Relaxed structures from a DFT study of the aqueous equilibrium [Pt(OH)4(H2O)2] + HSO4⁻ + H⁺ ⇌ [Pt(SO4)(OH)2(H2O)3] + H2O; ligand, in any protonation state: sulfate

They can include metastable forms and fragments. Learned potentials proposed many of the starting structures.

A dissolved species (8 H, 9 O, 1 Pt and 1 S atoms, singlet), relaxed in B3LYP-D4 in a continuum of water:
19
pbc="F F F"
Pt -0.439 0.073 -0.392
O 1.644 -1.061 2.062
S 2.26 -1.051 0.722
O 1.084 -1.227 -0.316
O 3.134 -2.178 0.474
O 2.887 0.254 0.437
O -0.17 0.274 -2.321
O -0.735 -0.037 1.681
O -2.019 1.375 -0.562
O 0.824 1.734 -0.156
O -1.585 -1.5 -0.625
H -2.345 -1.223 -1.165
H 0.096 -0.452 2.06
H 0.539 2.305 0.58
H -0.41 -0.58 -2.72
H -2.175 1.564 -1.509
H -1.469 -0.649 1.878
H 1.732 1.379 0.089
H -2.854 1 -0.218

A dissolved species (8 H, 9 O, 1 Pt and 1 S atoms, singlet), relaxed in B3LYP-D4 in a continuum of water:
19
pbc="F F F"
Pt -0.234 -0.681 0.016
O 0.718 0.673 -1.283
S 0.988 2.105 -0.856
O 1.753 2.108 0.387
O 1.556 2.85 -1.943
O -0.422 2.711 -0.563
O -1.073 -1.982 1.215
O -1.434 -1.199 -1.44
O 1.107 -2.149 -0.59
O 1.108 -0.211 1.562
O -1.508 0.734 0.543
H 1.484 0.689 1.371
H -0.976 2.008 -0.02
H -1.861 -2.301 0.741
H -2.196 -0.598 -1.383
H 0.897 -2.992 -0.143
H 1.037 -2.331 -1.547
H 0.655 -0.151 2.423
H -1.599 0.716 1.512

A dissolved species (8 H, 9 O, 1 Pt and 1 S atoms, singlet), relaxed in B3LYP-D4 in a continuum of water:
19
pbc="F F F"
Pt 0.405 -0.064 0.439
O -0.236 1.686 -3.447
S -0.694 0.893 -2.326
O 0.518 0.897 -1.316
O -1.842 1.486 -1.615
O -0.958 -0.517 -2.667
O 2.204 -0.728 0.025
O -0.439 -1.774 -0.439
O -1.529 0.646 0.832
O 1.13 1.519 1.332
O 0.442 -1.022 2.257
H 2.493 -1.248 0.794
H 0.242 -2.466 -0.53
H -0.704 -1.512 -1.372
H -1.507 1.36 1.495
H -1.858 1.06 -0.024
H 2.074 1.541 1.099
H 0.696 -0.386 2.956
H -0.437 -1.37 2.507

A dissolved species (8 H, 9 O, 1 Pt and 1 S atoms, singlet), relaxed in B3LYP-D4 in a continuum of water:
19
pbc="F F F"
Pt -0.242 0.197 -0.561
O 1.39 -0.788 0.254
S 1.468 -1.024 1.787
O 2.741 -1.663 2.049
O 0.307 -1.863 2.157
O 1.352 0.315 2.423
O 1.046 1.217 -1.627
O -0.361 -1.258 -1.975
O -1.57 -0.947 0.591
O -0.153 1.629 0.853
O -1.798 1.05 -1.421
H -2.228 -0.386 1.039
H -1.074 -1.044 -2.611
H -1.626 2.006 -1.467
H 0.555 1.599 -2.375
H 0.455 1.253 1.596
H 0.3 2.411 0.48
H 0.463 -1.306 -2.5
H -1.023 -1.395 1.309

A dissolved species with 12 outer waters (32 H, 21 O, 1 Pt and 1 S atoms, singlet), relaxed in B3LYP-D4 in a continuum of water:
55
pbc="F F F"
Pt 0.784 -0.754 -0.738
O 0.719 0.639 -4.837
S 0.051 0.098 -3.67
O 1.157 0.018 -2.567
O -0.998 1.002 -3.137
O -0.482 -1.259 -3.86
O 2.662 -1.403 -0.802
O 0.07 -2.528 -1.579
O -1.164 -0.083 -0.722
O 1.358 0.923 0.125
O 0.582 -1.624 1.082
H 3.019 -1.318 0.098
H 0.83 -3.191 -1.669
H -0.219 -2.289 -2.5
H -1.378 0.551 0.075
H -1.306 0.445 -1.555
H 1.913 1.439 -0.503
H 0.947 -1.032 1.803
H -0.386 -1.919 1.34
O -1.688 -2.47 1.773
H -2.393 -2.22 1.12
H -1.957 -2.067 2.63
O -0.972 3.893 0.247
H -0.302 4.274 0.835
H -0.495 3.715 -0.606
O -3.448 -1.684 -0.157
H -2.695 -1.253 -0.606
H -3.921 -0.924 0.256
O 2.874 2.495 -1.624
H 3.479 3.108 -1.181
H 3.437 1.745 -1.95
O -2.322 -1.301 4.212
H -3.263 -1.106 4.354
H -2.059 -1.834 4.98
O -0.849 0.999 3.578
H 0.071 0.72 3.381
H -1.317 0.185 3.866
O 2.275 -3.913 -1.698
H 2.655 -3.085 -1.307
H 2.37 -4.594 -1.014
O 1.639 0.239 2.635
H 2.528 0.126 3.001
H 1.738 0.676 1.743
O 4.215 0.241 -2.356
H 3.679 -0.382 -1.802
H 5.114 0.188 -2
O -1.848 1.494 1.132
H -1.536 2.398 0.858
H -1.463 1.32 2.035
O 0.238 3.368 -2.138
H 1.16 3.064 -2.001
H -0.231 2.589 -2.501
O -4.463 0.647 0.971
H -3.566 1.042 1.093
H -4.84 0.59 1.862

A dissolved species with 12 outer waters (32 H, 21 O, 1 Pt and 1 S atoms, singlet), relaxed in B3LYP-D4 in a continuum of water:
55
pbc="F F F"
Pt 0.094 0.898 -0.295
O 1.752 1.919 -0.946
S 2.642 2.729 0.044
O 3.188 1.765 1.024
O 3.667 3.357 -0.767
O 1.757 3.704 0.721
O -1.531 -0.085 0.319
O -0.824 1.453 -1.959
O 0.785 -0.771 -1.17
O 1.081 0.256 1.399
O -0.596 2.614 0.548
H 1.951 0.75 1.444
H 0.201 3.164 0.814
H -2.104 -0.205 -0.457
H -1.214 2.324 -1.773
H 0.041 -1.349 -1.613
H 1.461 -0.562 -1.906
H 0.574 0.414 2.292
H -1.213 2.426 1.325
O -0.935 -2.207 -2.354
H -1.649 -1.584 -2.637
H -1.364 -2.872 -1.758
O -1.975 -4.041 -0.608
H -2.943 -4.089 -0.593
H -1.726 -3.543 0.214
O 1.66 -2.559 1.466
H 1.794 -2.709 2.43
H 1.614 -1.587 1.375
O 0.896 1.765 -4.008
H 0.421 1.606 -4.838
H 0.222 1.652 -3.284
O -0.856 -1.999 4.121
H -1.094 -2.243 3.188
H -1.613 -2.244 4.674
O -1.101 -2.512 1.467
H -1.252 -1.622 1.055
H -0.121 -2.637 1.404
O 1.731 4.401 -3.624
H 1.431 3.48 -3.804
H 1.295 4.936 -4.303
O -2.286 1.631 2.253
H -3.191 1.968 2.34
H -2.305 0.893 1.59
O 2.453 -0.259 -3.082
H 1.961 0.465 -3.549
H 2.483 -0.999 -3.708
O -0.134 0.587 3.607
H -0.413 -0.318 3.89
H -0.97 1.031 3.344
O -2.63 -0.208 -3.109
H -3.474 -0.141 -2.639
H -2.036 0.456 -2.674
O 1.759 -2.869 4.239
H 1.831 -3.789 4.536
H 0.805 -2.64 4.334
